First-principles data

- hcp elemental magnesium in P6_3/mmc, neutral N_i, 36-atom cell, from the pure elements: PBE+D3 (remark: doubtful: it includes the strain energy of another functional's geometry) formation enthalpy -1.02 eV
- cubic spinel zinc indate, neutral Cu_i, 28-atom cell, from the pure elements: PBE formation enthalpy 2.64 eV
- hexagonal CaCu5 in P6/mmm, neutral Cu_i, 36-atom cell, Cu-rich: PBE formation enthalpy 1.13 eV
- In2Al3As5 in C2, neutral In-on-As antisite (site 3 of 3), 40-atom cell, from the pure elements: r2SCAN (remark: doubtful: it includes the strain energy of another functional's geometry) formation enthalpy 3.28 eV
- YLuCl6 in P-6, neutral Cl vacancy (next to 8 Cl, 2 Lu and 1 Y), 24-atom cell, from the pure elements: PBEsol (remark: doubtful: it relaxed to a cell whose proportions differ from the given one's by over 8%) formation enthalpy 3.88 eV
- rock-salt niobium(IV) carbide, neutral Va_Nb, 32-atom cell, Nb-rich: PBE formation enthalpy 4.72 eV
- rhombohedral HfNbCN in R3m, neutral Va_N, 28-atom cell, from the pure elements: r2SCAN+SOC (remark: doubtful: it includes the strain energy of another functional's geometry) formation enthalpy 2.54 eV
- orthorhombic InGaPSb in Pmm2, neutral P_In, under -1.6% of biaxial strain in the (001) plane (on the ordered crystal's own axes), 32-atom cell, from the pure elements: PBE formation enthalpy 1.53 eV
- rock-salt europous oxide, neutral Va_Eu, 32-atom cell, O-rich: r2SCAN (remark: doubtful: it includes the strain energy of another functional's geometry) formation enthalpy -4.29 eV
- rhombohedral aluminium oxide in R3m, neutral Va_O (site 1 of 3), 35-atom cell, O-rich: r2SCAN formation enthalpy 6.18 eV
- HfZr3O8 in Amm2, neutral Hf-on-Zr antisite (site 1 of 2), 24-atom cell, from the pure elements: PBE (remark: doubtful: it includes the strain energy of another functional's geometry) formation enthalpy -0.18 eV
- In3NPAs in P3m1, neutral N vacancy, 24-atom cell, from the pure elements: LAK (remark: doubtful: it includes the strain energy of another functional's geometry) formation enthalpy 0.48 eV